Within DFT-PBEsol, NPSe [I2₁2₁2₁] is found to have a lowest zone-centre optic mode frequency (negative when imaginary) of 56.66 cm^-1, a ⟨ε_∞⟩ of 6.122 and a polarization-averaged long-wavelength refractive index of 2.474.
rhombohedral B₂Mo (under 2.5 GPa pressure) was studied in DFT-r2SCAN, where its lowest zone-centre optic mode frequency (negative when imaginary) equals 194.6 cm^-1.